Simulation summary

Task: estimate the DFT (r2SCAN) result for the (010) facet of AuK$_{5}$Cl$_{4}$ (C2/m) (6.7 Å thick).
Answer: electron affinity 1.22 eV